Within r2SCAN+rVV10, CsSmS2 (R-3m) is found to have an electron mass (in the ab plane) of 0.45 m_e and an electron mass (along c) of 0.59 m_e.
K2Fe2CrSe4 (C2/m) was studied in r²SCAN, where its electron mass (along b) equals 1.6 m_e and its electron mass (along a) equals 19 m_e.
C10H9ClN2O4 (P21) was studied in r2SCAN+rVV10, where its electron mass (along a) equals 17 m_e and its electron mass (along b) equals 19 m_e.
LiCmMo2O8 (I-4) was studied in r²SCAN, where its electron mass (in the ab plane) equals 1.8 m_e and its electron mass (along c) equals 9.6 m_e.
InSiTe3 (C2/m) was studied in r2SCAN+rVV10, where its electron mass (at 4° from a) equals 0.34 m_e, its electron mass (at 4° from the normal to the ab plane) equals 0.57 m_e and its electron mass (along b) equals 0.82 m_e.
CsPbInCl6 (P312) was studied in r2SCAN+rVV10, where its electron mass (in the ab plane) equals 1.4 m_e and its electron mass (along c) equals 1.1 m_e.
Sn6SiO8 (P63mc) was studied in r²SCAN, where its electron mass (in the ab plane) equals 0.46 m_e and its electron mass (along c) equals 0.55 m_e.
Within r2SCAN+rVV10, C5H6OS2 (P21/c) is found to have an electron mass (along b) of 2.1 m_e, an electron mass (along a) of 2.2 m_e and an electron mass (along c) of 15 m_e.
C11H14N4O2 (P1) was studied in r2SCAN+rVV10, where its electron mass (at 13° from [110]) equals 11 m_e and its electron mass (at 15° from [011]) equals 26 m_e.
RbGdW2O8 (C2/c) was studied in r²SCAN, where its electron mass (at 18° from a) equals 2.4 m_e, its electron mass (at 18° from the normal to the ab plane) equals 3.4 m_e and its electron mass (along b) equals 28 m_e.
Within r²SCAN, NaAlSeS (Cc) is found to have an electron mass (at 4° from the normal to the bc plane) of 0.27 m_e, an electron mass (along b) of 0.28 m_e and an electron mass (at 4° from c) of 0.30 m_e.
Within r²SCAN, KBC4O8 (Cmcm) is found to have an electron mass (along a) of 7.8 m_e, an electron mass (along b) of 9.8 m_e and an electron mass (along c) of 20 m_e.
CsSrScF6 (Imma) was studied in r²SCAN, where its electron mass (along a) equals 2.2 m_e, its electron mass (along c) equals 3.8 m_e and its electron mass (along b) equals 5.4 m_e.
MnCr2TiSe6 (R3) was studied in r²SCAN, where its electron mass (in the ab plane) equals 2.2 m_e and its electron mass (along c) equals 1.7 m_e.
Within r²SCAN, K2H2P2O6·2H2O (P21/c) is found to have an electron mass (at 15° from [10−1]) of 0.81 m_e, an electron mass (along b) of 0.96 m_e and an electron mass (at 25° from [101]) of 1.5 m_e.
Within r2SCAN+rVV10, Rb2SiOSe2 (C2/m) is found to have an electron mass (at 14° from a) of 0.28 m_e, an electron mass (at 14° from the normal to the ab plane) of 0.35 m_e and an electron mass (along b) of 0.49 m_e.